compound  case  theory  remark  result
Si  substitutional sulfur impurity, defect charge +1, spin magnetic moment 1 μ_B  hybrid DFT (HSE06)  from a small supercell, whose images affect the defect strongly  minimum principal value of the onsite force-constant tensor Φ_ii of the sulfur atom 4.9 eV/Å²; on-site force constant of S along the intermediate principal axis 4.9 eV/Å²; maximum principal value of the onsite force-constant tensor Φ_ii of the sulfur atom 7.2 eV/Å²
m-HfO₂  sulfur substituting for oxygen, threefold O site, neutral, S relaxed off the site  hybrid DFT (HSE06)  -  minimum principal value of the onsite force-constant tensor Φ_ii of the sulfur atom 6.8 eV/Å²; on-site force constant of S along the intermediate principal axis 13.0 eV/Å²; maximum principal value of the onsite force-constant tensor Φ_ii of the sulfur atom 32.3 eV/Å²
Ge  substitutional sulfur impurity, defect charge +1, spin magnetic moment 1 μ_B  DFT (r2SCAN)  sensitive to a small gap between the defect's levels  minimum principal value of the onsite force-constant tensor Φ_ii of the sulfur atom 3.3 eV/Å²; on-site force constant of S along the intermediate principal axis 3.3 eV/Å²; maximum principal value of the onsite force-constant tensor Φ_ii of the sulfur atom 5.2 eV/Å²
AlAs  sulfur substituting for arsenic, charge state +1  DFT (r2SCAN)  -  isotropic on-site force constant of S 7.0 eV/Å²
3C-SiC  sulfur substituting for carbon, charge state +2  DFT (r2SCAN)  -  isotropic on-site force constant of S 19.9 eV/Å²
GaAs  sulfur substituting for arsenic, charge state +1  DFT (r2SCAN)  -  isotropic on-site force constant of S 6.9 eV/Å²
β-Ga₂O₃  sulfur substituting for oxygen, 3-fold O site (2 Ga_oct neighbors), q = 0  DFT (PBEsol)  -  minimum principal value of the onsite force-constant tensor Φ_ii of the sulfur atom 9.9 eV/Å²; on-site force constant of S along the intermediate principal axis 12.7 eV/Å²; maximum principal value of the onsite force-constant tensor Φ_ii of the sulfur atom 21.7 eV/Å²